{"compound": "TiNbN2 (titanium niobium nitride)", "space_group": "#187", "system": "(11-20) surface, film thickness 4.4 Å", "method": "PBE", "mean distance to the nearest neighbour [Å]": 1.990, "distance between the film's outermost nuclei [Å]": 2.828, "shortest distance between two atoms [Å]": 1.940}
{"compound": "BeSiCTe", "space_group": "#160", "system": "two-dimensional (2D) nanosheet, 1L", "method": "PBE+D3(BJ)", "mean distance to the nearest neighbour [Å]": 2.020, "height between the outermost atoms [Å]": 3.447, "lattice constant a [Å]": 3.465}
{"compound": "B2Te5", "space_group": "I4/m", "system": "(100) surface, 11.5 Å film", "method": "r2SCAN", "mean distance to the nearest neighbour [Å]": 2.359, "distance between the film's outermost nuclei [Å]": 10.15, "shortest distance between two atoms [Å]": 2.247}
{"compound": "CaV2O6 (calcium vanadium oxide)", "space_group": "#12", "system": "(1 1 0) surface, film thickness 10.4 Å", "method": "PBE", "mean distance to the nearest neighbour [Å]": 1.767, "distance between the film's outermost nuclei [Å]": 9.412, "shortest distance between two atoms [Å]": 1.638}
{"compound": "BiSb5Se9", "system": "two-dimensional (2D) nanosheet", "method": "PBEsol", "mean distance to the nearest neighbour [Å]": 2.814, "height between the outermost atoms [Å]": 6.865, "lattice constant a [Å]": 6.951, "mean distance from Sb to its 6 nearest neighbours [Å]": 2.875, "mean distance from Bi to its 6 nearest neighbours [Å]": 2.940}
{"compound": "KAgTe (potassium silver telluride)", "space_group": "#129", "system": "(1 0 0) surface, film thickness 7.1 Å", "method": "PBEsol", "mean distance to the nearest neighbour [Å]": 2.955, "distance between the film's outermost nuclei [Å]": 5.140, "shortest distance between two atoms [Å]": 2.748}
{"compound": "IrAl3", "space_group": "Pm-3m", "system": "(111) surface, 13.3 Å film", "method": "PBEsol", "mean distance to the nearest neighbour [Å]": 2.654, "distance between the film's outermost nuclei [Å]": 11.28, "shortest distance between two atoms [Å]": 2.623}
{"compound": "(1 1 0) PdAsSe surface", "space_group": "#198", "system": "film thickness 12.9 Å", "method": "r2SCAN", "mean distance to the nearest neighbour [Å]": 2.429, "distance between the film's outermost nuclei [Å]": 12.81, "shortest distance between two atoms [Å]": 2.341}
{"compound": "In2AlSb3", "space_group": "I-4m2", "system": "(100) surface, 6.9 Å film", "method": "r2SCAN", "mean distance to the nearest neighbour [Å]": 2.761, "distance between the film's outermost nuclei [Å]": 5.199, "shortest distance between two atoms [Å]": 2.666}
{"compound": "In5GaN6 (indium gallium nitride)", "space_group": "#157", "system": "(10-10) surface, film thickness 10.4 Å", "method": "r2SCAN", "mean distance to the nearest neighbour [Å]": 2.046, "distance between the film's outermost nuclei [Å]": 8.961, "shortest distance between two atoms [Å]": 1.928}
{"compound": "Ga3AlP3As", "space_group": "R3m", "system": "(11-20) surface, 9.7 Å film", "method": "PBEsol", "mean distance to the nearest neighbour [Å]": 2.351, "distance between the film's outermost nuclei [Å]": 8.537, "shortest distance between two atoms [Å]": 2.314}
{"compound": "WO2F2", "space_group": "#63", "system": "two-dimensional (2D) nanosheet, number of layers: 3", "method": "rev-vdW-DF2", "mean distance to the nearest neighbour [Å]": 1.822, "height between the outermost atoms [Å]": 12.46, "mean spacing of the layers [Å]": 4.384}
{"compound": "Hf3P2 (hafnium phosphide)", "space_group": "#62", "system": "(0 1 0) surface, film thickness 3.6 Å", "method": "PBEsol", "mean distance to the nearest neighbour [Å]": 2.529, "distance between the film's outermost nuclei [Å]": 2.350, "shortest distance between two atoms [Å]": 2.487}
{"compound": "(11-20) In3PSb2 surface", "space_group": "#156", "system": "film thickness 4.5 Å", "method": "PBEsol", "mean distance to the nearest neighbour [Å]": 2.640, "distance between the film's outermost nuclei [Å]": 3.133, "shortest distance between two atoms [Å]": 2.493}
{"compound": "MgHgSeTe", "space_group": "R3m", "system": "(11-20) surface, 6.7 Å film", "method": "r2SCAN", "mean distance to the nearest neighbour [Å]": 2.628, "distance between the film's outermost nuclei [Å]": 5.150, "shortest distance between two atoms [Å]": 2.520}
{"compound": "(10-10) hexagonal Laves phase CaMg2 surface", "system": "film thickness 5.4 Å", "method": "PBEsol", "mean distance to the nearest neighbour [Å]": 3.171, "distance between the film's outermost nuclei [Å]": 3.781, "shortest distance between two atoms [Å]": 2.993}
{"compound": "(11-20) ZnSiN2 surface", "space_group": "#160", "system": "film thickness 7.7 Å", "method": "PBEsol", "mean distance to the nearest neighbour [Å]": 1.764, "distance between the film's outermost nuclei [Å]": 6.837, "shortest distance between two atoms [Å]": 1.643}
{"compound": "(0 1 0) Ge2STe surface", "space_group": "#8", "system": "film thickness 13.9 Å", "method": "PBEsol", "mean distance to the nearest neighbour [Å]": 2.535, "distance between the film's outermost nuclei [Å]": 12.18, "shortest distance between two atoms [Å]": 2.338}
{"compound": "TiSi", "system": "(010) film, about 7 Å thick, with Cu for the outermost Si", "method": "PBE", "mean distance to the nearest neighbour [Å]": 2.464, "height between the outermost atoms [Å]": 5.707, "distance from a replaced site to the nearest atom of the rest of the film [Å]": 2.423}
{"compound": "(1 1 0) intermetallic TaMnIrAl surface", "space_group": "#216", "system": "film thickness 4.3 Å", "method": "LDA", "remark": "doubtful", "mean distance to the nearest neighbour [Å]": 2.431, "distance between the film's outermost nuclei [Å]": 2.324, "shortest distance between two atoms [Å]": 2.341}
{"compound": "RbRu2Ge2", "space_group": "Fddd", "system": "(010) surface, 5.3 Å film", "method": "PBE", "mean distance to the nearest neighbour [Å]": 2.649, "distance between the film's outermost nuclei [Å]": 4.713, "shortest distance between two atoms [Å]": 2.389}
{"compound": "(11-20) intermetallic CdPb surface", "space_group": "#187", "system": "film thickness 6.8 Å", "method": "PBEsol", "mean distance to the nearest neighbour [Å]": 2.999, "distance between the film's outermost nuclei [Å]": 4.710, "shortest distance between two atoms [Å]": 2.888}
{"compound": "TiVO4 (titanium vanadium oxide)", "space_group": "#113", "system": "(1 0 0) surface, film thickness 9.1 Å", "method": "PBEsol", "mean distance to the nearest neighbour [Å]": 1.826, "distance between the film's outermost nuclei [Å]": 8.790, "shortest distance between two atoms [Å]": 1.742}
{"compound": "stolzite (PbWO4)", "system": "(0 0 1) surface, film thickness 6.0 Å", "method": "PBEsol", "mean distance to the nearest neighbour [Å]": 1.904, "distance between the film's outermost nuclei [Å]": 4.650, "shortest distance between two atoms [Å]": 1.746}